copper, neutral H at an interstitial site, 27-atom cell / DFT (PBE) / maximum host-atom displacement Δr_max 0.039 Å
MgZn3O4 [P3m1], neutral O vacancy (site 1 of 4), 32-atom cell / DFT (PBEsol) / average outward movement of the atoms coordinating the defect site -0.099 Å / maximum host-atom displacement Δr_max 0.153 Å
FeNi3B4 [Amm2] / DFT (r2SCAN) / density of states N(E) averaged over approximately EF ± 0.2 eV 0.329 states/eV per atom / spin polarization near the Fermi level -17.44 % / maximum local spin moment 1.365 μ_B
B2 NiMn(110) [Pm-3m], 8.3 Å film / MACE-MPA-0 (machine-learned potential) / surface energy per unit area 1.70 J/m^2
InAl4P3As2 [R3m] / PET-OMat-S (machine-learned potential) / elastic-constant Debye temperature TD 400.8 K
GeBiSbTe4 [R3m], Al substituting for Ge, 1 in 4 / r²SCAN+rVV10 (remark: doubtful: it includes the strain energy of another functional's geometry) / substitution energy -0.33 eV
AlB2P3(110) [Cmc21], 15.5 Å film / PBE0@PBE / calculated minimum vertical band gap 2.804 eV
NiAg [P-6m2] / DFT (r2SCAN) / cell volume per atom 13.9 Å^3/atom
NaYS2 [R-3m], (11-20) surface, 8.0 Å film / optB88-vdW / electron affinity 2.82 eV
Na2Se2S [Cmc21] / PET-OMat-S+D3(BJ) (machine-learned potential) / cell volume per atom 22.8 Å^3/atom
MgCd2Zn3O6 [R3] / SevenNet-l3i5 (machine-learned potential) / arithmetic mean of the Voigt and Reuss shear moduli 30.75 GPa / VRH Young's modulus 84.35 GPa / maximum phonon frequency at Γ (simulation cell) 543.0 cm^-1 / MgZnO2–CdZnO2 mixing energy (P3m1 endmembers as reference) -0.451 meV/atom / ν_VRH 0.372 / longitudinal acoustic velocity (polycrystalline average) 5.271 km/s
V2W5N7 [Amm2] / DFT (PBE) / density of states N(E) averaged over approximately EF ± 0.4 eV 0.501 states/eV per atom
HfZrTi2Ge2Si6 [C2] / PET-OMat-S (machine-learned potential) / isotropic aggregate VS 3.824 km/s / elastic-constant Debye temperature TD 501.2 K
PbSn3O4 [Pmm2], sheet, 1 layer / HSE06@PBE (remark: doubtful) / electron affinity 2.54 eV
GeBi2Te4 [R3m] / rSCAN / calculated band gap 0.37 eV [expt.: GeBi2Te4 (trigonal, R-3m): band gap 0.19 eV]
In2S2Se [Cc], Br at the S position (site 2 of 2), 25% Br / PBE+D3 (remark: doubtful) / density of states N(E) averaged over approximately EF ± 0.4 eV 0.315 states/eV per atom